Q: What does DFT-PBEsol give for a neutral missing gallium atom (V(Ga)) (site 3 of 3) in orthorhombic Al2Ga3In2Sb7 (Imm2) (28-atom cell, from the pure elements)?
A: The formation energy is 2.22 eV.

Task: estimate the BEEF-vdW result for neutral hydrogen at an interstitial site (H(i)) in orthorhombic W3TaN4 (Pmm2) (32-atom cell, from the pure elements) (remark: doubtful: it includes the strain energy of another functional's geometry).
Answer: formation energy 1.97 eV

Q: What does DFT (r2SCAN) give for a neutral Mg vacancy in MgSc2RuC (P4/mmm) (30-atom cell, from the pure elements)?
A: The formation energy is 1.31 eV.

Q: What does DFT (r2SCAN) give for a neutral cadmium self-interstitial (Cd(i)) in orthorhombic ZnCd4S4Te (Imm2) (30-atom cell, from the pure elements)?
A: The formation energy is 2.60 eV.

Q: What does vdW-DF-cx give for a neutral tantalum-on-silicon antisite (Ta(Si)) (site 7 of 7) in monoclinic TaSi7C8 (Cm) (32-atom cell, from the pure elements) (remark: doubtful: it includes the strain energy of another functional's geometry)?
A: The formation energy is 2.94 eV.

Q: What does DFT-PBEsol give for a neutral magnesium-on-germanium antisite (Mg(Ge)) in tetragonal Ag2MgGeTe4 (I-42m) (32-atom cell, from the pure elements)?
A: The formation energy is -0.65 eV.

Task: estimate the MACE-MPA-0 (machine-learned potential) result for a neutral missing silicon atom (V(Si)) in trigonal Fe6BSi2 (P31m) (27-atom cell, from the pure elements).
Answer: formation energy 2.21 eV

Q: What does DFT-PBEsol give for a neutral selenium self-interstitial (Se(i)) in tetragonal Cd3Se2Te (I-4m2) (30-atom cell, from the pure elements)?
A: The formation energy is 1.15 eV.

Q: What does DFT-PBEsol give for a neutral niobium-on-iron antisite (Nb(Fe)) in cubic Co4FeNb (F-43m) (24-atom cell, from the pure elements)?
A: The formation energy is -0.35 eV.

Task: estimate the DFT (LDA) result for a neutral Au interstitial in Au5Ag4Zn4 (P-1) (26-atom cell, from the pure elements) (remark: doubtful: it includes the strain energy of another functional's geometry).
Answer: formation energy 0.40 eV

Task: estimate the hybrid DFT (HSE06) result for a neutral phosphorus-on-antimony antisite (P(Sb)) (site 1 of 3) in rhombohedral Ga8PAs4Sb3 (R3m) (48-atom cell, from the pure elements) (remark: doubtful: it includes the strain energy of another functional's geometry).
Answer: formation energy -0.68 eV

Q: What does BEEF-vdW give for a neutral palladium-on-tantalum antisite (Pd(Ta)) in tetragonal PdNb6Ta (I4/mmm) (32-atom cell, from the pure elements) (remark: doubtful: it includes the strain energy of another functional's geometry)?
A: The formation energy is -0.54 eV.

Task: estimate the DFT (r2SCAN) result for a neutral copper self-interstitial (Cu(i)) in hexagonal Sn5Cu6Au (P-6m2) (36-atom cell, from the pure elements).
Answer: formation energy -0.75 eV

Q: What does PBEsol+D3 give for a neutral Sn vacancy in Ag2SnSiTe4 (Fmm2) (32-atom cell, from the pure elements) (remark: doubtful: it includes the strain energy of another functional's geometry)?
A: The formation energy is 1.31 eV.

Task: estimate the SevenNet-0 (machine-learned potential) result for a neutral missing platinum atom (V(Pt)) (site 3 of 3) in tetragonal Sn3AuPt4La2 (P-4m2) (30-atom cell, from the pure elements) (remark: doubtful: it relaxed to a cell whose proportions differ from the given one's by over 8%).
Answer: formation energy 0.99 eV

Task: estimate the PET-OMat-S (machine-learned potential) result for a neutral Al vacancy (site 3 of 3) in Ga3Al3PSb5 (Pmm2) (24-atom cell, from the pure elements).
Answer: formation energy 2.19 eV